DFT results

According to ωB97M-V//ωB97X-D3(BJ), the gas-phase reaction CF3CH2OCF2CHF2⁻ (weakly bound complex) → CHF2CFOCH2CF3 + F⁻ (parent molecule: 1,1,2,2-tetrafluoroethyl 2,2,2-trifluoroethyl ether) (remark: not checked against measurements) has a dissociation energy at 0 K of 2.74 eV.

According to r2SCAN-D4//ωB97X-D3(BJ), the gas-phase dissociation SiH2Me → SiHMe + H (remark: not checked against measurements) has a bond dissociation energy at 0 K of 3.13 eV.

At the RPBE//r2SCAN+rVV10 level, the reaction Si2H6(g) → Si2H5* + H* (dissociative adsorption; Si2H5 goes to the C atom and H to the Si atom) at the two atoms of one dimer (bare Si and bare C) on clean Si(001)-2×1 (2.36 nm² cell) (remark: not checked against measurements) shows an adsorption energy before reaction (negative if bound) of 0.21 eV and a reaction energy (from the separated reactants to the product) of -1.41 eV.

According to PBEsol on r2SCAN geometries, Al_Zn at the ISF on the (111) plane in ZnTe (space group No. 216) (charge +1) (remark: not checked against measurements) has a segregation energy (on the site nearest the fault plane, negative if bound, from the side of the polar fault on which the guest's energy is lower) of -0.004 eV.

At the optB88-vdW//rev-vdW-DF2 level, H2 on Si-terminated Mo3Si(110) (remark: the same calculation in rev-vdW-DF2 missed its lab check on binding energies) shows a harmonic free energy of adsorption at 10 Pa (200 °C) of 0.70 eV, a harmonic free energy of adsorption at 10 Pa (300 °C) of 0.90 eV and a harmonic free energy of adsorption at 10 Pa (400 °C) of 1.10 eV.

According to LAK on r2SCAN geometries, an In atom (neighbours O at 2.08, 2.09, 2.22 and 2.27 Å; nearest metal Zn at 2.97 Å; 1.92 Å from the defect) with the most spin in its sphere at an O vacancy holding one H (charge 0; as H on metal; the missing O was bonded to 1 In and 3 Zn; nearest metals In at 1.9 Å, Zn at 1.9 Å, In at 2.4 Å, In at 2.6 Å and Zn at 3.2 Å) in a-InZnO (In:Zn = 1:2) (remark: not checked against measurements; a learned potential made the glass; it may ionize in a larger cell; the isotropic part lacks core polarization; this form is never the stable one in HSE06) has an isotropic ¹¹⁵In hyperfine coupling of 1737 MHz, a principal ¹¹⁵In hyperfine value (smallest in size) of 1682 MHz, a principal ¹¹⁵In hyperfine value (middle in size) of 1690 MHz and a principal ¹¹⁵In hyperfine value (largest in size) of 1839 MHz.

According to HSE06 on r2SCAN geometries, an In atom (neighbours O at 2.07, 2.09, 2.14, 2.25 and 2.29 Å; nearest metal Ga at 3.02 Å; 5.42 Å from the defect) at an O vacancy (charge +1; the missing O was bonded to 2 In, 1 Ga and 1 Zn; nearest metals Ga at 1.8 Å, Zn at 1.9 Å, In at 2.7 Å, In at 2.7 Å and Zn at 3.3 Å) in a-InGaZnO (In:Ga:Zn = 2:1:2) (remark: not checked against measurements; a learned potential made the glass; this method's Ga and In couplings were 30 to 70% too small in two measured radicals; the isotropic part lacks core polarization; this form is never the stable one in HSE06) has an isotropic ¹¹⁵In hyperfine coupling of 33.1 MHz, a principal ¹¹⁵In hyperfine value (smallest in size) of 32.5 MHz, a principal ¹¹⁵In hyperfine value (middle in size) of 33.0 MHz and a principal ¹¹⁵In hyperfine value (largest in size) of 34.0 MHz.

According to DFT-r2SCAN, a C dangling bond (backed by three Si, a C adatom over a second-layer C) near the interface of nitrided SiO2 on the polar faces of 4H-SiC (0.5 Å into the amorphous SiO2 from interface 1, the Si face, (0001), of 4H-SiC against nitrided SiO2, total charge +1, reaction: C-H + H in a bond of the channel → bare C + H2) (remark: one path at one site in one model; the bonds that change differ from those named; an end point may not be fully relaxed; the path dips below its end; the same calculation in HSE06 missed its lab check) has a reaction energy (final less initial state) of -0.04 eV.

At the TASK level, oxygen vacancy (V_O) close to the interface between amorphous SiO2 and amorphous InGaZnO4 (model 2) (6.6 Å into the amorphous InGaZnO4 from interface 1, at a site bonded to 3 Ga + 1 In) (remark: one site in one model; a nearby site is lower; a lower state of another sort isn't counted; a lower structure may be missing; the same calculation in HSE06 missed its lab check) shows an effective correlation energy U (charge +1) of -0.65 eV.

At the r2SCAN-D4//PBE0-D3(BJ) level, the gas-phase reaction RuCpCl(CO)2 → RuCpCl(CO) + CO (remark: this method missed its lab check) shows a bond dissociation enthalpy at 298 K of 176.3 kJ/mol.

According to DFT-r2SCAN, a freestanding 3.93-nm-thick (100)-oriented thin film of Cu (space group No. 225) (22 atomic layers, 300 K, current along [011], by projection on atomic spheres) has a share of the ballistic conductance (layer 1 from the top) of 4.2 %, a share of the ballistic conductance (layer 2 from the top) of 4.4 %, a share of the ballistic conductance (layer 3 from the top) of 4.6 %, a share of the ballistic conductance (layer 4 from the top) of 4.7 %, a share of the ballistic conductance (layer 5 from the top) of 4.6 % and a share of the ballistic conductance (layer 6 from the top) of 4.6 %.

At the rev-vdW-DF2 level, the H-transfer step from adsorbed CH2NH2 to the Ir(111) surface, CH2NH2* → CHNH2* + H* (remark: not checked against measurements) shows a reaction energy (each species adsorbed separately) of -0.14 eV.

At the DFT-PBEsol level, a single Cu adatom on Mo(110) with Al in a quarter of its top layer (remark: not checked against measurements; the added element's arrangement is assumed) shows a hopping diffusion barrier in the easiest direction of 0.435 eV.

According to r2SCAN+rVV10, CHF3 on a Si(100)-(2×1) slab whose dimers each hold one NH2 and one H, with all NH2 on the same side of the row (coverage 0.85 per nm², intact) has a shortest nonbonded distance from adsorbate F to surface H of 2.31 Å, a largest change in C-F bond length on adsorption of 0.013 Å and a largest change in C-H bond length on adsorption of 0.000 Å.

According to LAK on r2SCAN geometries, an O atom (neighbours In at 2.12 Å (which has 4 O), In at 2.21 Å (6 O), In at 2.26 Å (5 O), In at 2.27 Å (6 O); 2.7 Å from the defect) at an O vacancy holding one H (charge 0; as H on metal; the missing O was bonded to 3 In; nearest metals In at 2.0 Å, In at 2.1 Å, In at 2.1 Å, Ga at 3.5 Å and In at 3.8 Å) in amorphous In-Ga-Zn oxide (In:Ga:Zn = 3:1:1) (remark: not checked against measurements; a learned potential made the glass; it may ionize in a larger cell; this form is never the stable one in HSE06) has an isotropic ¹⁷O hyperfine coupling of -64.2 MHz, a principal ¹⁷O hyperfine value (smallest in size) of -54.3 MHz, a principal ¹⁷O hyperfine value (middle in size) of -54.8 MHz and a principal ¹⁷O hyperfine value (largest in size) of -83.4 MHz.

According to DFT-r2SCAN, interstitial fluorine in amorphous indium gallium zinc oxide (In:Ga:Zn = 10:1:1) (charge -1, as a fluoride ion, with F bonded to In at 2.16 Å, In at 2.23 Å, In at 2.34 Å) (remark: a learned potential made the glass) has a highest harmonic wavenumber of the defect's atoms, with the host held of 368 cm-1 and a Bader charge of that F of -0.80 e.

According to scalar-relativistic r2SCAN, an isolated pair of neutral B and Cu atoms (lowest electronic state found, spin-unrestricted) has a net number of unpaired spins (0.35 Å apart) of 2, a net number of unpaired spins (0.4 Å apart) of 2, a net number of unpaired spins (0.45 Å apart) of 2, a net number of unpaired spins (0.5 Å apart) of 2, a net number of unpaired spins (0.6 Å apart) of 2 and a net number of unpaired spins (0.7 Å apart) of 2.

At the r2SCAN+rVV10//rev-vdW-DF2 level, the reaction Si2H6* → 2 SiH3* on Si-terminated tetragonal MoSi2(112) precovered with 7.3 O per nm² (1.24 nm² cell) (remark: not checked against measurements; the surface itself rearranges; the layer rearranges into a lower form than its reference; the layer has a lower arrangement that the search missed; may include a further rebuilding of the surface) shows a reaction energy (each species adsorbed separately) of -1.67 eV.

According to LAK, LaRhIn (space group No. 189) (r2SCAN structure) has a product ρλ of resistivity and mean free path (constant mean free path, along a) of 23.4 ×10⁻¹⁶ Ω m², a product ρλ of resistivity and mean free path (constant mean free path, along c) of 12.4 ×10⁻¹⁶ Ω m² and a product ρλ of resistivity and mean free path (constant mean free path, from the conductivity's mean over directions) of 18.1 ×10⁻¹⁶ Ω m².

According to r2SCAN with HSE06 band edges, Sb on Si's site in GeSi3 (space group P-4m2) (an ordered alloy, on the 2g site with 2 Si + 2 Ge neighbours at a mean 2.38 Å, in the growth that favours it most, with chemical potentials relative to the elements of 0 eV for Sb and 0 eV for Si) (remark: not checked against measurements) has a formation energy with Fermi level at valence band top (charge +1) of 0.15 eV and a formation energy with Fermi level in mid gap of 0.61 eV.

According to ωB97M(2)//PBE0-D3(BJ), the gas-phase reaction Lu(NMe2)3 → LuH(NMe2)2 + MeN=CH2 (remark: not checked against measurements; the saddle lies below the separated products) has an activation enthalpy at 298 K (one step) of 97.8 kJ/mol.

At the r2SCAN+rVV10 level, a freestanding anatase (I41/amd) TiO2 (001) slab with 6 cation layers (2×2 cell, with 8 H2O taken up on each face per 57 Å² cell) (remark: the same calculation in HSE06 missed its lab check; some molecules are loosely bound and turn easily; sensitive to the arrangement of H; the k-mesh can miss a band edge) shows an ionisation energy (from the bulk band edge, mean of both faces) of 6.42 eV.

According to RPBE//r2SCAN+rVV10, the etch step (*Ge)2(*SiH)GeH + H2O(g) → (*Ge)2(*SiH)Ge(OH) + H2(g) (H2O replacing H) on Si0.5Ge0.5(100)-(2×1), with one H on each dimer atom (1.22 nm² cell) (remark: not checked against measurements; one random arrangement of the alloy) has an adsorption energy before reaction (negative if bound) of 0.09 eV, a reaction energy (from the separated reactants to the separated products) of 0.11 eV, a reaction energy (from the separated reactants to the adsorbed products, before desorption) of 0.18 eV and a desorption energy of the gaseous product of -0.07 eV.

At the r2SCAN+rVV10 level, bixbyite-type In2O3(111) with 1.7 HBr per nm² adsorbed on the clean surface (1.78 nm² cell) (remark: from a provisional projection) shows a mean ICOHP of the intact back bonds to In before the modification (surface O bonded to 1 H of the added atoms) of -4.13 eV and a mean ICOHP of the intact back bonds to In after the modification (surface O bonded to 1 H of the added atoms) of -2.56 eV.